[HSE06] Al₂Ge₃ (aluminum germanide) [Fmmm, orthorhombic]: computed band gap = 0.00 eV
[r2SCAN50] AlSeCl [Pmmn, orthorhombic]: computed band gap = 4.57 eV
[TM] CrRh2Pb [I4/mmm], +2% biaxial strain in the (001) plane: computed band gap = 0.00 eV
[PBEsol] CuNbO3 [C2/m], +4.5% uniaxial strain along [100]: computed band gap = 1.06 eV [lab value: unstrained CuNbO3 (monoclinic, C2/m): band gap = 2.0 eV]
[CAM-B3LYP] CaAl₂Te₄ (calcium aluminum telluride) [I422, tetragonal], (110) biaxial strain, ε∥ = +3%, ε⊥ = 0: computed band gap = 4.67 eV
[HSE06] In₃AlP₃As [P3m1, trigonal], (0001) biaxial strain, ε∥ = -2.25%, ε⊥ = 0: computed band gap = 1.51 eV
[HSE06] Pd₂NiPtGe₂ (palladium nickel platinum germanide) [P4̄m2, tetragonal]: computed band gap = 0.00 eV
[r²SCAN] Ag₂InAlS₂TeSe [P1, triclinic]: computed band gap = 1.21 eV
[LDA] AuTlI₄ (gold thallium iodide) [C2/m, monoclinic], at p = 0.5 GPa: computed band gap = 0.00 eV
[HSE06] Hf2Zr7C6 [P1]: computed band gap = 0.00 eV
[r²SCAN] intermetallic Ni₃Cu₂Ga [Cmmm, orthorhombic], uniaxial strain ∥ [001]: +3%: computed band gap = 0.00 eV
[HSE06] CsMgBiBr6 [P-31c]: computed band gap = 4.39 eV
[HSE06] intermetallic Sc₂HfZr₂Co₂ [P1, triclinic], +2% strain along [100], no Poisson relaxation: computed band gap = 0.00 eV
[AK13] ZnO (zinc oxide) [P3m1, trigonal]: computed band gap = 1.87 eV [lab value: ZnO (hexagonal, P63mc): band gap = 3.3 eV]
[HSE06] WTa₃S₇Te [Pm, monoclinic]: computed band gap = 0.00 eV
[r²SCAN] intermetallic Fe₁₀SnPb [C2/m, monoclinic]: computed band gap = 0.00 eV
[HISS] C₁₀H₆O₆ [C2/c, monoclinic], at p = 0.5 GPa: computed band gap = 3.49 eV
[HSE06] intermetallic CoPt₃Al₁₂ [P4/mmm, tetragonal], (001) biaxial strain, ε∥ = -2.25%, ε⊥ = 0: computed band gap = 0.00 eV
[r2SCAN+D4] Cu3In2Bi [Amm2]: computed band gap = 0.00 eV
[HSE06] Ir₂TeSeF₂ [P3m1, trigonal], P3m1 atomic arrangement with 50% mixed pairs: computed band gap = 1.59 eV
[PBEsol] Ba4Ru2SO7 [C2/m]: computed band gap = 0.00 eV
[r2SCAN+SOC] intermetallic Co₄PdCu [P6̄, hexagonal]: computed band gap = 0.00 eV
[HSE06] Mo₃SiC [Cmcm, orthorhombic]: computed band gap = 0.00 eV
[HSEsol] ScIr2Cd [Fm-3m]: computed band gap = 0.00 eV